## the reaction 2 MoOF4(g) + B2H6(g) → Mo(s) + MoO2F2(g) + 2 BF3(g) + 3 H2(g)
ωB97M-V with measured sublimation enthalpies results
remark: this method missed its lab check
298 K reaction enthalpy: -6.50 eV

## the reaction Ru(EtCp)(dmpd)(g) + 14 HCOOH(g) → Ru(s) + 28 CO(g) + 24 H2(g), dmpd: 2,4-dimethylpentadienyl
CCSD(T) with measured sublimation enthalpies results
298 K reaction enthalpy: 20.87 eV